DFT results

Task: estimate the r2SCAN meta-GGA result for the bound vacancy–sulfur pair in molybdenum (Im$\bar{3}$m) (sulfur with 13 Mo in its first coordination shell).
Answer: vibrational energy ħω of S in the fixed host (lowest of three modes) 18 meV, vibrational energy ħω of S in the fixed host (middle of three modes) 19 meV and vibrational energy ħω of S in the fixed host (highest of three modes) 19 meV

Q: What does r2SCAN meta-GGA give for diffusion of interstitial sulfur in tungsten (Im$\bar{3}$m) (rate-limiting transition state for 3D diffusion, S adjacent to 6 W)?
A: The vibrational energy ħω of S in the fixed host (lower of two modes across the path) is 51 meV and the vibrational energy ħω of S in the fixed host (higher of two modes across the path) is 79 meV.

Q: What does r2SCAN meta-GGA give for interstitial S in IrAl (Pm-3m) (most stable site, S next to 2 Al and 3 Ir) (remark: the real crystal is probably full of vacancies, unlike this ideal one)?
A: The vibrational energy ħω of S in the fixed host (lowest of three modes) is 30 meV, the vibrational energy ħω of S in the fixed host (middle of three modes) is 60 meV and the vibrational energy ħω of S in the fixed host (highest of three modes) is 68 meV.

Q: What does r2SCAN meta-GGA give for interstitial sulfur in iridium (Fm$\bar{3}$m) (lowest-energy site, S coordinated by 6 Ir)?
A: The vibrational energy ħω of S in the fixed host (lowest of three modes) is 61 meV, the vibrational energy ħω of S in the fixed host (middle of three modes) is 61 meV and the vibrational energy ħω of S in the fixed host (highest of three modes) is 61 meV.